Computed values

Q: What does SevenNet-l3i5 (machine-learned potential) give for monoclinic NiCoB2 (space group P21/m, #11)?
A: The bulk modulus B is 296 GPa.

Q: What does DFT (PBE) give for tetragonal Sc2O2Se (space group I4/mmm, #139)?
A: The bulk modulus B is 97 GPa.

Task: estimate the DFT (PBEsol) result for trigonal SiSn (space group P-3m1, #164).
Answer: bulk modulus B 56 GPa

Q: What does GFN1-xTB (tight binding) give for monoclinic Ga5AlN6 (space group Cm, #8)?
A: The bulk modulus B is 98 GPa.